DFT results

Formula, Space group, System, Theory, Result
Sr3VN3, Cmcm, -, HSE06, computed bandgap 1.84 eV
Fe2Mn3Pt, P-3m1, "biaxial ε_∥ = -2.4%, (0001) plane", PBEsol, total magnetic moment per atom 1.80 Bohr magnetons per atom